Q: What does RPBE give for LiNbO₃ (R3c) (LiNbO3-type structure, in uniaxial strain normal to (0001), lateral lattice held) (remark: past the first instability in r2SCAN)?
A: The σ_true at 12% tensile strain is 15.8 GPa, the σ_true at 13.5% tensile strain is 16.7 GPa and the σ_true at 15% tensile strain is 16.3 GPa.

Q: What does PBEsol on rescaled r2SCAN geometries give for a self-supporting film (orientation (112̄0), thickness 1.78 nm) of MoP (P6̄m2) (11 atomic layers, 300 K, current along [0001]) (remark: not checked against measurements; functionals differ widely on its moments)?
A: The ballistic Landauer conductance per width is 12.1 G₀/nm, the conductance per unit cross-section in the ballistic limit is 0.531 ×10¹⁵ S/m², the specific ballistic conductance (G/A) divided by its bulk value is 0.701 and the electrical conductivity normalized to the bulk value for the same constant relaxation time is 0.306.

Task: estimate the HSE06 on r2SCAN geometries result for a Ga atom (bonded to 4 O; 3.59 Å from the defect) at an O vacancy holding two H (charge +2; as one H on metal and a hydroxyl; the missing O was bonded to 2 In, 1 Ga and 1 Zn; nearest metals Ga at 1.7 Å, In at 2.2 Å, Zn at 2.6 Å, In at 2.7 Å and Ga at 3.7 Å) in amorphous In-Ga-Zn oxide (In:Ga:Zn = 1:3:2) (remark: such values missed their lab check; a learned potential made the glass).
Answer: NQCC C_Q for Ga-71 -20.0 MHz

Task: estimate the one-shot HSE06 on r2SCAN+rVV10 orbitals and geometries result for a slab model of the orthorhombic Pca21 Hf₀.₅Zr₀.₅O₂ (101) surface (free-standing, 8 cation layers) (polar axis c, Hf and Zr in alternate planes, with 2 H2O taken up on each face per 37 Å² cell) (remark: not checked against measurements; it may have no barrier to the lower form; sensitive to the arrangement of H; only metastable; the k-mesh can miss a band edge).
Answer: E_ea relative to the bulk conduction-band edge (positively polarised face) -0.07 eV and electron affinity χ of the negatively poled surface, referenced to the bulk conduction band minimum 2.92 eV

Q: What does RPBE//rev-vdW-DF2 give for the bond scission of adsorbed CHOH that gives CH* and OH* on the Si-terminated (101̄2) surface of TaSi₂ (remark: the surface itself rearranges)?
A: The barrier height from the adsorbed reactant to the transition state is 0.32 eV.

Task: estimate the r2SCAN result for the Σ15 (5-12)[11-2] symmetric tilt grain boundary in bcc W (remark: not checked against measurements).
Answer: separation work with plain, relaxed crystal surfaces as the final state 5.22 J m-2 and work of separation of the perfect crystal along the grain boundary planes 8.04 J m-2

Task: estimate the HSE06-D3(BJ)//r2SCAN+rVV10 result for the reaction [C4H9S]* + HfCp(NMe2)3 → NMe2* + [C4H9S]Hf(C5H5)(NMe2)2 (HfCp(NMe2)3 = (cyclopentadienyl)tris(dimethylamido)hafnium) at a full inhibitor layer of butanethiol (bound by BuSH + OH* → C4H9S* + H2O; 3.3 per nm²), less one molecule per cell, on amorphous HfO₂ with 6.7 OH/nm² (1.19 nm² cell) (remark: not checked against measurements; one patch of a glass that a learned potential made; the separated products may be too high).
Answer: ΔE_rxn (separated reactants → separated products) 1.60 eV

Task: estimate the optB88-vdW//r2SCAN+rVV10 result for the reaction Hf(NMe2)4 → C8H23HfN4* + H* (by C-H scission; Hf(NMe2)4 = tetrakis(dimethylamido)hafnium) at a full inhibitor layer of CF3COOH (bound by CF3COOH → C2O2F3* + ½ H2; 6.3 per nm²) on clean (0001) surface of ruthenium (1.57 nm² cell) (remark: not checked against measurements; a higher saddle may lie on the way; other bonds change too; the adsorbed precursor is ionized, so this holds only at about one per cell; the inhibitors move aside, over an unknown barrier).
Answer: activation barrier relative to the adsorbed state 3.54 eV

Task: estimate the RPBE on r2SCAN geometries result for substitutional Fe on the Ag site at the (111) intrinsic stacking fault in Ag (Fm3̄m) (remark: not checked against measurements; an electronic state is unsure).
Answer: ΔE_seg (site adjacent to the fault plane, nearest position, negative = segregation favored) 0.019 eV and E_seg at the most stable site near the fault, negative for binding -0.002 eV

Q: What does r2SCAN+rVV10 give for one CO2 molecule in amorphous Si₄₆N₃₂C₂₆H₂₈ (SiCN:H, [H] = 21 at.%) (at one cell's lowest site, centred 2.15 Å from the nearest atom of the undisturbed glass, closest contact O to H 2.18 Å, at rest) (remark: the glass is a bond-switching model; for the intact gas, which may also react with the glass)?
A: The total Bader charge of the molecule is -0.06 e, the max. bond length (molecule) is 1.171 angstrom, the max. glass-atom displacement is 0.12 angstrom and the glass-network distortion energy ΔE_dist is 0.04 eV.

Task: estimate the HISS + one-dimensional multiphonon theory with HSE06 coupling result for a B-on-Si substitution in beta-Si₃N₄ (net spin 1 μB at charge 0 and 0 μB at charge -1) (remark: from an extrapolated curve; near or past the s-wave limit, so it only shows fast capture; such values missed their lab check badly, and real capture can be far faster).
Answer: direct MPE hole capture cross section at 300 K (initial charge -1) 2.3e-13 cm²

Task: estimate the r2SCAN+rVV10 result for polar orthorhombic (Pca21) ZrO₂ with Gd on 12.5% of the cation sites and F on 6.25% of the anion sites (stress-free, one quasi-random Zr28Gd4O60F4 cell, single domain, axis 1 the long one and 3 along the polarization as counted from fluorite) (remark: not checked against measurements).
Answer: elastic stiffness C11 350 GPa, elastic stiffness C22 362 GPa, elastic stiffness C33 355 GPa, elastic stiffness C23 127 GPa, elastic stiffness C13 112 GPa and elastic stiffness C12 140 GPa